According to HSE06+SOC, free carriers (electrons) in orthorhombic TeO$_3$ (tellurium trioxide) (Pnna, #52) has a Seebeck coefficient S at T = 600 K and doping concentration 1e+18 cm⁻³ of -479 μV K⁻¹, a Seebeck coefficient S at T = 600 K and doping concentration 1e+19 cm⁻³ of -284 μV K⁻¹ and a Seebeck coefficient S at T = 600 K and doping concentration 1e+20 cm⁻³ of -114 μV K⁻¹.